Computed values

GGA-PBEsol gives HfPd2Mn (space group I4/mmm) (remark: doubtful: differences from other cells or methods may come from unequal k-meshes, smearings or other settings; without LO-TO splitting) a highest optical phonon frequency at Γ of 210 1/cm. ωB97X predicts that AlNbO4 (space group P2/c) has a theoretical minimum direct energy gap of 10.02 eV. PET-OMAD-S (machine-learned potential) predicts that YPd2Ga (space group Fm-3m) (remark: without LO-TO splitting) has a highest optical phonon frequency at Γ of 188 1/cm. r²SCAN gives MgZnO2 (space group P-3m1) (at 10 GPa) a volume per atom of 9.0 Å^3/atom.